{"compound": "amorphous Al₂O₃ surface with an OH density of 7.2 nm⁻²", "system": "GaCl3 adsorbed on a full inhibitor layer of aniline (bound by aniline + OH* → C6H6N* + H2O; 4.5 per nm²), 1.11 nm² cell", "method": "transition-state theory on r²SCAN+rVV10", "remark": "not checked against measurements; one patch of a glass that a learned potential made; the slab has a lower form; with estimated vibrations", "log10 of the rate constant of molecular desorption in s⁻¹ (150 °C)": 12.3}